First-principles data

According to HSE06, a substitutional Bi impurity at the Te site (BiTe) (site 1 of 2) in NbW$_{3}$Se$_{6}$Te$_{2}$ (P3m1) (1 out of 6) (remark: doubtful: the average over energy may be far from the value at the Fermi level itself, and can even change the other way) has a density of states within about 0.4 eV of the Fermi level of 0.350 states/eV per atom.
According to r2SCAN+D3(BJ)-ATM, a neutral F vacancy defect (VF) in Na$_{2}$TiF$_{6}$ (P$\bar{3}$1m) (27-atom supercell, referenced to the pure elements) has a formation energy of 5.56 eV.
According to PBEsol, Th3P4-type La$_{3}$Te$_{4}$ has a density of states within about 0.4 eV of the Fermi level of 0.759 states/eV per atom.
According to PBEsol, the (11$\bar{2}$0) surface of CuSnSb (P3m1) (8.1 Å thick layer) has a mean distance to the nearest neighbour of 2.596 Å, a distance between the film's outermost nuclei of 5.965 Å and a shortest distance between two atoms of 2.541 Å.
According to MACE-MPA-0 (machine-learned potential), Mn$_{6}$Ge$_{2}$P (P$\bar{6}$2m) has a lowest optical phonon at the zone centre (negative if imaginary) of 116.2 cm⁻¹.
At the PET-OMAD-S (machine-learned potential) level, Sc2Au2Zn3 (C2/m) shows a formation energy of -0.55 eV per atom.
At the HSE06 level, a neutral S vacancy defect (VS) (site 1 of 2) in SnSTe (R3m) (supercell size: 24 atoms) shows a density of states within about 0.4 eV of the Fermi level of 0.162 states/eV per atom.
At the PBEsol level, Al substituting for Ni (site 1 of 4) in Fe2PtNi2 (P4mm) (12.5% Al) shows a lattice constant a of 2.590 Å, a lattice constant c of 17.80 Å, a mean distance from the doped site to its 12 nearest neighbours of 2.561 Å and a change in volume per atom of 0.964 %.
At the r2SCAN+SOC level, the (100) surface of CaScPt$_{2}$Al (I$\bar{4}$m2) (10.4 Å thick layer) shows a density of states within about 0.2 eV of the Fermi level of 0.517 states/eV per atom.
According to HSE06, the (11$\bar{2}$0) surface of WTi$_{2}$SiC$_{4}$ (P3m1) (4.8 Å thick layer) has a calculated band gap of 0.70 eV.
According to rVV10, GaAl$_{3}$N$_{3}$Sb (P3m1) has a lowest optical phonon at the zone centre (negative if imaginary) of 39.58 cm⁻¹.
At the PBEsol level, LaCr$_{2}$Ge$_{2}$C (P4/mmm) shows a lattice constant a of 4.002 Å, a lattice constant c of 5.545 Å, a density of 7.484 g/cm³, a mean distance to the nearest neighbour of 2.289 Å and a mean distance from Ge to its 14 nearest neighbours of 2.906 Å.
According to MS1, Sn substituting for In (site 1 of 3) in Pt3In2 (P63/mmc) (1 in 16) (remark: doubtful: it includes the strain energy of another functional's geometry) has a substitution energy of -0.06 eV.
According to r2SCAN, a neutral O vacancy defect (VO) (next to 2 Ni and 2 Zn) in NiZn$_{2}$O$_{4}$ (Imma) (supercell size: 28 atoms) has a density of states within about 0.4 eV of the Fermi level of 0.242 states/eV per atom, a spin polarisation near the Fermi level of 17.65 %, a net spin moment of the cell of 2.477 μB and a largest spin moment on one atom of 0.768 μB.
According to r2SCAN+rVV10, Pt$_{5}$PdNi$_{6}$ (Immm) has a density of states within about 0.4 eV of the Fermi level of 1.059 states/eV per atom, a spin polarisation near the Fermi level of -61.46 % and a largest spin moment on one atom of 0.960 μB.
At the LDA level, a substitutional Y impurity at the Ti site (YTi) in L12 TiRh$_{3}$ (25% Y doping) shows a density of states within about 0.4 eV of the Fermi level of 0.908 states/eV per atom.
At the PET-OMat-S (machine-learned potential) level, Cu substituting for Mn in MnFe4 (R-3m) (1 in 7) shows a substitution energy of 0.42 eV.
According to r2SCAN+D3(BJ)-ATM, La3Pd2Ag (R-3c) has a formation energy of -0.54 eV per atom.
According to PBEsol, a substitutional Cl impurity at the Se site (ClSe) (next to 3 Mg and 1 Zn) in MgZn$_{5}$S$_{4}$Se$_{2}$ (P3m1) (1 out of 6) has a substitution energy of 0.68 eV.
According to HISS, Sr$_{2}$CdAs$_{2}$ (Cmc2$_{1}$) has a calculated widest gap near the Fermi level of 1.532 eV and a calculated gap between filled and empty levels of 1.532 eV.
At the HSE12s level, a (010) film of RhCu$_{5}$ (~7 Å thick, outermost Cu replaced by Ag) shows a density of states within about 0.2 eV of the Fermi level of 0.303 states/eV per atom.
At the SevenNet-l3i5 (machine-learned potential) level, Mg$_{2}$Zn$_{8}$Se$_{2}$Te$_{5}$S$_{3}$ (Pm) shows a bulk modulus of 50 GPa.
According to HSE06, the (010) surface of Ni$_{3}$CuSn$_{3}$ (Cm) (10.1 Å thick layer) has a work function of 4.52 eV.
At the r2SCAN level, the (001) surface of YAgSe$_{2}$ (P$\bar{4}$2$_{1}$m) (4.3 Å thick layer) shows an electron affinity of 3.42 eV.
According to SCAN+rVV10, a substitutional Sc impurity at the Hf site (ScHf) in HfAuCu$_{4}$ (F$\bar{4}$3m) (1 out of 4) has a density of states within about 0.4 eV of the Fermi level of 0.432 states/eV per atom.
At the r2SCAN level, the (11$\bar{2}$0) surface of BaMg$_{2}$Ag$_{4}$Zn (R$\bar{3}$m) (4.6 Å thick layer) shows a mean distance to the nearest neighbour of 2.775 Å, a distance between the film's outermost nuclei of 2.550 Å and a shortest distance between two atoms of 2.596 Å.
At the r2SCAN level, WPt$_{2}$Ni$_{2}$ (C2/m) shows a lattice constant a of 8.320 Å, a lattice constant b of 3.726 Å and a lattice constant c of 5.990 Å.
At the HISS level, the (100) surface of Ba$_{2}$UCuO$_{6}$ (I4/m) (11.4 Å thick layer) shows a net magnetic moment of 0.07 μB per atom.
At the r2SCAN+rVV10 level, a neutral K vacancy defect (VK) (4-fold site) in alpha-K$_{3}$NiO$_{2}$ (supercell size: 24 atoms) shows a net spin moment of the cell of 5 μB and a largest spin moment on one atom of 1.002 μB.
According to PET-MAD-S 1.6 (machine-learned potential), In$_{3}$GaAs$_{2}$Sb$_{2}$ (C2/m) has a volume of 24.5 Å³ per atom.
At the r2SCAN level, a neutral Ru vacancy defect (VRu) in RuRh$_{2}$Ga$_{3}$ (P$\bar{3}$m1) (supercell size: 36 atoms) shows a mean outward shift of the defect site's first shell of neighbours of -0.051 Å and a largest shift of a host atom of 0.065 Å.
According to r2SCAN, the (100) surface of Cd$_{2}$SnSiP$_{4}$ (I$\bar{4}$) (8.6 Å thick layer) has a surface energy of 0.92 J/m².